r2SCAN+rVV10 predicts that an N atom (bonded to 2 C, and to Hf of the surface) of intact adsorbed pyridine on fluorinated monoclinic HfO2(001), with 7.6 bridging F per nm² (coverage 0.95 per nm²) (remark: one of several forms of this termination; the surface is metastable, as it has a lower form) has an interatomic distance between bonded N and C atoms of 1.34 Å, a N–Hf(surf) bond length of 2.36 Å and a height above the topmost non-hydrogen atom of the adsorbate-free surface of 1.1 Å.
r2SCAN+rVV10 gives an N atom (bonded to C and Mo; accepting an H bond from O; one of 2 alike) of intact adsorbed Mo(NtBu)2(NMe2)2 on amorphous Al2O3 with 7.2 OH per nm² (coverage 0.45 per nm²) (remark: one small patch, and a learned potential made the glass; the surface is metastable, as it has a lower form; at best metastable, as a reacted form is lower; a bond of the surface opens) an interatomic distance between bonded N and C atoms of 1.46 Å, an interatomic distance between bonded N and Mo atoms of 1.77 Å, a H···A contact length of the accepted hydrogen bond (D = O) of 1.87 Å and a height above the topmost non-hydrogen atom of the adsorbate-free surface of 1.3 Å.
r2SCAN+rVV10 gives an N atom (in C6H18N3Ti; bonded to 2 C and Ti; one of 2 alike) of the adsorbed product of the step Ti(NMe2)4 → Ti(NMe2)3* + NMe2* on W(110), with half a layer of O in threefold hollows (2×1) (coverage 0.88 per nm²) (remark: the product may have lower forms) an interatomic distance between bonded N and C atoms of 1.45 Å, an interatomic distance between bonded N and Ti atoms of 1.92 Å and a height above the topmost non-hydrogen atom of the adsorbate-free surface of 2.8 Å.
r2SCAN+rVV10 predicts that an N atom (in C4H12HfN2; bonded to 2 C and Hf) of the adsorbed product of the step Hf(NMe2)3* → Hf(NMe2)2* + NMe2* (earlier: Hf(NMe2)4 dissociates at its bond to NMe2) on pristine surface of amorphous InGaZnO₄ (at a coverage of 0.86/nm²) (remark: one small patch, and a learned potential made the glass; the product may have lower forms) has an interatomic distance between bonded N and C atoms of 1.45 Å, an interatomic distance between bonded N and Hf atoms of 2.06 Å and a height above the topmost non-hydrogen atom of the adsorbate-free surface of 2.1 Å.
r2SCAN+rVV10 gives an N atom (in C6H18N3Ti; bonded to 2 C and Ti; one of 2 alike) of the adsorbed product of the step O-H* + Ti(NMe2)4 → O-Ti(NMe2)3* + HNMe2 on hydroxyl-covered β-Ga₂O₃(010) slab with 5.8 terminal and 5.8 bridging OH per nm² of surface (at a coverage of 0.73/nm²) (remark: the product may have lower forms) an interatomic distance between bonded N and C atoms of 1.45 Å, an interatomic distance between bonded N and Ti atoms of 1.94 Å and a height above the topmost non-hydrogen atom of the adsorbate-free surface of 1.9 Å.
r2SCAN+rVV10 gives an N atom (in C3H10NOSn; bonded to 2 C and Sn, and to Zn of the surface) of the adsorbed product of the step O-SnMe(NMe2)2* + H2O → O-SnMe(NMe2)(OH)* + HNMe2 (earlier: SnMe(NMe2)3 binds at O-H and loses NMe2 as HNMe2) on hydroxylated w-ZnO(0001) with a bridging OH coverage of 5.6 nm⁻² (at a coverage of 0.92/nm²) (remark: the slab has an unscreened polarization field; the product may have lower forms) an interatomic distance between bonded N and C atoms of 1.46 Å, an interatomic distance between bonded N and Sn atoms of 2.19 Å, a N–Zn(surf) bond length of 2.06 Å and a height above the topmost non-hydrogen atom of the adsorbate-free surface of 0.8 Å.
r2SCAN+rVV10 gives an N atom (bonded to 2 C and Si, and to Ti of the surface; one of 2 alike) of intact adsorbed SiMe2(NMe2)2 on bare (101) surface of anatase TiO₂ (at a coverage of 0.86/nm²) an interatomic distance between bonded N and C atoms of 1.49 Å, an interatomic distance between bonded N and Si atoms of 1.82 Å, a N–Ti(surf) bond length of 2.42 Å and a height above the topmost non-hydrogen atom of the adsorbate-free surface of 1.7 Å.
r2SCAN+rVV10 gives an N atom (in C9H24N3Zr; bonded to 2 C and Zr) of the adsorbed product of the step Zr(NEtMe)4 → Zr(NEtMe)3* + NEtMe* on clean (100)-oriented TiN surface (at a coverage of 0.86/nm²) (remark: the product may have lower forms) an interatomic distance between bonded N and C atoms of 1.45 Å, an interatomic distance between bonded N and Zr atoms of 2.06 Å and a height above the topmost non-hydrogen atom of the adsorbate-free surface of 3.5 Å.
r2SCAN+rVV10 gives an N atom (in C6H18AlN3; bonded to 2 C and Al, and to Si of the surface) of reacted Al(NMe2)3 (turned into C6H18AlClN3 (with Cl from the slab, on Si)) on (2×1)-reconstructed Si(100) surface with each dimer atom capped by one Cl (at a coverage of 0.85/nm²) (remark: other products may be lower) an interatomic distance between bonded N and C atoms of 1.49 Å, an interatomic distance between bonded N and Al atoms of 2.07 Å, a N–Si(surf) bond length of 1.85 Å and a height above the topmost non-hydrogen atom of the adsorbate-free surface of -0.2 Å.
r2SCAN+rVV10 gives an N atom (bonded to 2 C and Si; one of 3 alike) of intact adsorbed SiH(NMe2)3 on bare Co(0001) (coverage 1.19 per nm²) (remark: at best metastable, as a reacted form is lower) an interatomic distance between bonded N and C atoms of 1.45 Å, an interatomic distance between bonded N and Si atoms of 1.70 Å and a height above the topmost non-hydrogen atom of the adsorbate-free surface of 3.8 Å.
r2SCAN+rVV10 gives an N atom (bonded to 2 C and Si, and to In of the surface) of intact adsorbed SiMe3(NMe2) on uncovered (111) face of In₂O₃ in its bixbyite form (at a coverage of 0.56/nm²) an interatomic distance between bonded N and C atoms of 1.48 Å, an interatomic distance between bonded N and Si atoms of 1.83 Å, a N–In(surf) bond length of 2.44 Å and a height above the topmost non-hydrogen atom of the adsorbate-free surface of 1.2 Å.